* Tl4SnS4 (P-43m): PET-MAD-S 1.6 (machine-learned potential) enthalpy of formation -0.4 eV per atom
* HfTiN2 (Cm): TPSS (remark: doubtful: it includes the strain energy of another functional's geometry) enthalpy of formation -1.8 eV per atom
* α-V2O5 (Pmmn): r2SCAN+D3(BJ)-ATM enthalpy of formation -2.5 eV per atom [measured: formation enthalpy = -373 kcal/mol (298 K)]
* CdZnO2 (P3m1): rev-vdW-DF2 (remark: doubtful: it includes the strain energy of another functional's geometry) enthalpy of formation -1.3 eV per atom
* YAlO3 (R3m): rSCAN enthalpy of formation -3.2 eV per atom [measured: YAlO3 (perovskite, Pnma): formation enthalpy = -1813.4 kJ/mol, or -3.7589 eV/atom (298 K)]
* HfSnSi2O8 (I-4m2): SevenNet-0 (machine-learned potential) enthalpy of formation -2.7 eV per atom
* SnGeSSe3 (P3m1): PET-OMat-S+D3(BJ) (machine-learned potential) enthalpy of formation -0.3 eV per atom
* Mg2SnO3 (Immm): GGA-PBEsol (remark: doubtful: it includes the strain energy of another functional's geometry) enthalpy of formation -2.1 eV per atom